DFT results

[rVV10] ordered Hf0.5Ti0.5SeTe (P3m1, trigonal), under biaxial strain of +2% in the (0001) plane, other dimensions fixed: mean density of states in a window of roughly ±0.2 eV centred on EF = 0.363 states/eV per atom, strain-induced change in total energy = 6.382 meV per atom, ⟨σ∥⟩ (tension positive) = 1.894 GPa
[r2SCAN+rVV10] Sn6SiC (P3m1): mean density of states in a window of roughly ±0.2 eV centred on EF = 0.249 states/eV per atom
[vdW-DF2] Nb2Pd3 (Immm, orthorhombic): mean density of states in a window of roughly ±0.2 eV centred on EF = 0.878 states/eV per atom
[r2SCAN+rVV10] CdAg2VS4 (I-4): mean density of states in a window of roughly ±0.2 eV centred on EF = 0.301 states/eV per atom, spin polarisation near the Fermi level = 100 %, largest single-site spin moment (m_max) = 1.080 μ_B
[WC] Ag4NiAu (P4/mmm, tetragonal): mean density of states in a window of roughly ±0.2 eV centred on EF = 0.468 states/eV per atom
[HSE06] ScZrRuCo (P4mm, tetragonal), ε_biax = -1.2% in the (100) plane: mean density of states in a window of roughly ±0.2 eV centred on EF = 0.259 states/eV per atom, strain-induced change in total energy = 2.365 meV per atom, ⟨σ∥⟩ (tension positive) = -3.599 GPa
[optB88-vdW] LaFeGe3 (I4mm, tetragonal): mean density of states in a window of roughly ±0.2 eV centred on EF = 0.537 states/eV per atom
[LDA] Ta3RuCd2 (P4/mmm, tetragonal): mean density of states in a window of roughly ±0.2 eV centred on EF = 0.838 states/eV per atom